First-principles data

AlTaO4 (space group Pnc2, No. 30)
functional: r²SCAN shifted to the HSE06 gap
RI at 589 nm (along a): 2.11
refractive index n along [010] at λ = 589 nm: 2.11
refractive index at 589 nm for light polarized along c: 2.00